Computed values

DFT-HSE06 predicts that a single As vacancy near where HfO2 meets the Ga-terminated (001) face of GaAs (7.6 Å from interface 1 toward the GaAs bulk, top cation-terminated (001) GaAs/HfO2 boundary, bonds to 4 Ga) (remark: one site in one model; one charge is only metastable; includes a wider rearrangement of the stack; this method missed its lab check) has a defect transition level (-1/-2) above E_V of GaAs of 1.44 eV, a conduction band minimum of GaAs minus the (-1/-2) charge transition level of -0.19 eV, a -1/-2 trap level above the valence band edge of amorphous HfO2 of 3.58 eV and a thermodynamic transition level (-1/-2), energy below the conduction band minimum of amorphous HfO2 of 1.97 eV.